Crystal  Space group  Theory  Result
Rh7Ag  Fm-3m  HSEsol  electronic DOS in a window of about ±0.2 eV centered on the Fermi energy 0.873 states/eV per atom
NiRhCu3  Imm2  r2SCAN meta-GGA  atomic volume 11.8 Å³ per atom